First-principles data

DFT-HSE06 run on SiC2N4 [Pn-3m], +2.4% biaxial strain in the (111) plane finished: computed direct gap Eg,dir = 5.575 eV, median optical transition energy E_med = 8.039 eV, strain energy per atom = 0.714 meV atom⁻¹, half-trace of the in-plane stress tensor (compression negative) = 0.438 GPa
DFT-r2SCAN run on Sc2Te3 [Fddd] (remark: doubtful: the gap is so narrow that the bands may be crossed or inverted) finished: computed direct gap Eg,dir = 0.081 eV
DFT (LDA) run on C8H6N2S6 [P21/c], at 0.5 GPa finished: computed direct gap Eg,dir = 0.626 eV
DFT-HSE06 run on GaN [Fmm2] finished: computed direct gap Eg,dir = 2.775 eV [experiment: GaN (wurtzite, P63mc): band gap = 3.4 eV (at Γ)]
DFT-PBEsol run on Bi2S3 [P31c, trigonal], -0.8% biaxial strain in the (0001) plane finished: computed direct gap Eg,dir = 0.384 eV [experiment: Bi2S3 (Pnma): smallest direct gap = 1.7 eV (electrodeposited film)]
HSE06+D3(BJ) run on C27H22N2O [P-1, triclinic], at 2 GPa finished: computed direct gap Eg,dir = 2.663 eV, reciprocal of the direction-averaged inverse hole effective mass = 1.964 m0
DFT (LDA) run on TeAsI [P21/m], +1.2% biaxial strain in the (100) plane finished: computed direct gap Eg,dir = 0.891 eV
RS-DDH run on C6H4F4Br2Bi2 [P-1, triclinic] finished: computed direct gap Eg,dir = 2.573 eV
DFT-HSE06 run on GeSe2 [Fdd2], +1.8% shear strain between [100] and [010] finished: computed direct gap Eg,dir = 2.609 eV [experiment: unstrained GeSe2 (P21/c): band gap = 2.5 eV (crystalline)]
rev-vdW-DF2 run on PtTiS4 [P2/m, monoclinic] finished: computed direct gap Eg,dir = 0.468 eV
rSCAN run on RbVCl6 [C2/m] finished: computed direct gap Eg,dir = 1.009 eV
DFT-HSE06 run on Sc3O4Br [P4/mmm, tetragonal], on the lattice of Lu3O4Br finished: computed direct gap Eg,dir = 3.567 eV, elastic stiffness coefficient c11 = 173.3 GPa, elastic stiffness coefficient c12 = 61.41 GPa, elastic stiffness coefficient c13 = -4.96 GPa, elastic stiffness coefficient c33 = 64.92 GPa, elastic stiffness coefficient c44 = -83.17 GPa
GW (G0W0 from PBEsol) run on ordered NaMg0.5Hg0.5F3 [R3, rhombohedral] finished: computed direct gap Eg,dir = 5.432 eV
mBJ run on Ga3Ca3Si2SbO14 [P321, trigonal], +3% biaxial strain in the (0001) plane finished: computed direct gap Eg,dir = 5.620 eV
DFT-r2SCAN run on Cd4SSe2Te [P-4m2], -0.5% uniaxial strain along [001] finished: computed direct gap Eg,dir = 0.946 eV
DFT-HSE06 run on ordered In0.2Ga0.8P0.4As0.6 [Imm2, orthorhombic], -1% uniaxial strain along [010] finished: computed direct gap Eg,dir = 1.474 eV, strain energy per atom = 0.994 meV atom⁻¹, uniaxial stress (tension positive) = 2.078 GPa